{"formula": "ZnAlBO4", "sg": "I-4", "xc": "SevenNet-0 (machine-learned potential)", "wavenumber of the lowest-lying optical phonon at the Brillouin zone centre (negative if imaginary) [cm⁻¹]": 174.7}